DFT results

When ordered Ba₀.₅Ca₀.₅Te (P4/mmm, #123) is calculated with r2SCAN-L, the calculated band gap is 1.87 eV. We ran r2SCAN meta-GGA on Ba₃OS₂ (P3̄m1, #164) (+2.4% uniaxial strain along [1-100]) and found that its lowest optical phonon at the zone centre (negative if imaginary) is 38.01 cm⁻¹. We ran GGA-PBEsol on AlNi2 (I4/mmm) and found that its lowest optical phonon at the zone centre (negative if imaginary) is 206.0 cm⁻¹. When Ta₄WV (P4/mmm, #123) is calculated with HSE06 hybrid DFT, the volume is 16.9 Å³/atom.